DFT results

Crystal  Space group  Case  Functional  Result
CaIn₂As₂  R-3m  -  evGW@r2SCAN  calculated minimum direct band gap 0.519 eV
CsGeF3  R3c  -  GW (G0W0 from PBEsol)  calculated minimum direct band gap 7.024 eV
alpha-Bi2SeO5  Aem2  +0.8% uniaxial strain along [001]  HSE06+D3(BJ)  calculated minimum direct band gap 4.129 eV
ordered CuIn₀.₅Al₀.₅Se₂  I-4  +1.5% biaxial strain in (001), no Poisson relaxation  r2SCAN  calculated minimum direct band gap 0.571 eV
MgSnCl₆  R-3  -  HSE06  calculated minimum direct band gap 3.676 eV; direction-averaged hole mass m_h (harmonic mean) 1.070 m₀; Hill-averaged shear modulus G_H 18.48 GPa; modulus of elasticity (Hill average) 44.35 GPa; elastic tensor component C11 41.96 GPa; elastic tensor component C12 6.27 GPa
BeZn3S2Se2  Cmm2  +1% biaxial strain in the (001) plane  PBEsol  calculated minimum direct band gap 2.095 eV
K₂CdSiS₄  I-42m  -  HSE06  calculated minimum direct band gap 4.162 eV
PbF₄  Fdd2  at the lattice parameters of ZrF₄  r2SCAN  calculated minimum direct band gap 2.272 eV
CuAl₃P₂Se₂  P-4m2  +1% biaxial strain parallel to (001)  HSE06  calculated minimum direct band gap 1.921 eV
NaAg3TiS4  P-43m  -  HSE06  calculated minimum direct band gap 2.898 eV
ScGaAlN3  Imm2  -3% biaxial strain in the (001) plane, other dimensions held  HSE06  calculated minimum direct band gap 3.025 eV
Ba₆ZrTe₃Se₅  Fmm2  -  RS-DDH  calculated minimum direct band gap 2.671 eV